LAK on r²SCAN geometries run on amorphous In-Ga oxide (In:Ga = 1:5), Ga atom (bonded to 4 O; 3.18 Å from the defect) at an O vacancy holding two H (charge 0; as two H on metals; the missing O was bonded to 3 Ga; nearest metals Ga at 1.9 Å, Ga at 2.0 Å, Ga at 2.1 Å, Ga at 3.7 Å and Ga at 3.9 Å) (remark: such values missed their lab check; a learned potential made the glass) finished: gallium-71 quadrupolar coupling C_Q = -19.6 MHz
HSE06 on r²SCAN geometries run on low-density a-InGaZnO4 model with ρ = 5.24 g·cm⁻³, In atom (neighbours O at 2.01, 2.03, 2.05 and 2.12 Å; nearest metal In at 3.07 Å; 2.57 Å from the defect) at an O vacancy with one H 3.9 Å away (charge 0; as H on metal; the missing O was bonded to 1 In, 2 Ga and 1 Zn; the metals nearest to the vacant site are In at 2.0 Å, Zn at 2.3 Å, Zn at 2.4 Å, In at 2.6 Å and Zn at 3.5 Å) (remark: not checked against measurements; a learned potential made the glass; it may ionize in a larger cell; this method's Ga and In couplings were 30 to 70% too small in two measured radicals; the isotropic part lacks core polarization; this form is never the stable one in HSE06) finished: a_iso(¹¹⁵In) = 436 MHz, smallest-magnitude principal value of the ¹¹⁵In hyperfine tensor = 429 MHz, intermediate-magnitude principal value of the ¹¹⁵In hyperfine tensor = 430 MHz, strongest principal hyperfine coupling to the indium-115 nucleus = 450 MHz
r²SCAN+rVV10 run on Hf0.25Zr0.75O2:Mg (Pca2₁, 3.12% cation-site substitution, 1.56% of O sites vacant for charge balance), zero stress, one Zr24Hf7MgO63 SQS supercell, coherent switching, oxygen moving across the cation planes, Pbcm pathway finished: V/N_cation at the transition state = 32.99 Å3, calculated bandgap (at the transition state) = 3.78 eV
TASK run on O vacancy complexed with added hydrogen near the interface of a HfO2 film with its Si(001) substrate, 6.5 Å into amorphous HfO2 from interface 1, the upper Si(001) face against HfO2 (remark: one site in one model; one charge is only metastable; the passivant doesn't stay bonded at the defect; its depth differs with its charge; the same calculation in HSE06 missed its lab check) finished: +2/+1 trap level above the silicon valence band edge = -1.32 eV